Within MACE-MPA-0 (machine-learned potential), Sb4O4SeTe (C2/m) is found to have an average volume per atom of 18.5 Å³/atom.
A two-dimensional crystal of VReS2Se2 was studied in DFT-LDA (remark: doubtful), where its E_vac − E_CBM equals 4.60 eV.
Within DFT-LDA, Re4Se5Te3 (P3m1) is found to have a magnetic moment per atom of 0.00 μB per atom.
Within GGA-PBE, SiC2 (P-3m1) is found to have a computed lowest direct band-gap energy E_dir of 2.142 eV.
Ga4AlP2As3 (R3m) ((0001) biaxial strain, ε = -0.75%) was studied in PBE+D4, where its average volume per atom equals 21.5 Å³/atom.
Re3Co5 (Pmm2) was studied in DFT-LDA, where its density of electronic states g(E) within roughly 0.2 eV on either side of the Fermi level equals 1.116 states/eV per atom, its spin polarisation in the vicinity of the Fermi level equals -8.89 % and its max. atomic spin moment m_s equals 1.029 Bohr magnetons.
Within r2SCAN meta-GGA, a two-dimensional crystal of tungsten disulphide is found to have an E_vac − E_CBM of 4.03 eV.
Ga3AlAs3Sb (Cm) was studied in HSE06 hybrid DFT, where its computed lowest direct band-gap energy E_dir equals 1.184 eV.
Within PET-OMat-S (machine-learned potential), silicon carbide (P3m1) (remark: doubtful: it includes the strain energy of another functional's geometry) is found to have a heat of formation of 0.50 eV per atom. As measured, SiC (cubic, beta, F-43m) has a formation enthalpy of -65.3 kJ/mol, or -0.338 eV/atom (298.15 K).
SrScGaO4 (I4mm) was studied in MACE-MPA-0 (machine-learned potential), where its average volume per atom equals 12.7 Å³/atom.
Within GGA-PBE, RbTlF4 (P4/mbm) (remark: without LO-TO splitting) is found to have an ω_max(Γ) of 482 cm-1.
Within WC, ZrHfSi2 (P21/m) is found to have a density of electronic states g(E) within roughly 0.2 eV on either side of the Fermi level of 0.245 states/eV per atom.